GGA-PBEsol predicts that Ti5Ru3 in Im-3m has a formation energy of -0.5 eV/atom.
r²SCAN predicts that VNb2TiN4 in P3m1 has a formation energy of -1.3 eV/atom.
DFT-LDA predicts that Ta3Ru3Cu4 in P3m1 (remark: doubtful: it includes the strain energy of another functional's geometry) has a formation energy of 0.3 eV/atom.
r2SCAN+D3(BJ) predicts that C10H4Cl2N4S4 in P21/c has a formation energy of 0.1 eV/atom.
GGA-PBEsol predicts that NiGaO3 in P63/mmc has a formation energy of -1.3 eV/atom.
PET-OMAD-S (machine-learned potential) predicts that SrTiIrGa in F-43m has a formation energy of -0.1 eV/atom.
GGA-PBEsol gives Co4Zn3Sn in I4/mmm a formation energy of 0.0 eV/atom.
GGA-PBEsol predicts that Ca2Ir2Al in Immm has a formation energy of -0.6 eV/atom.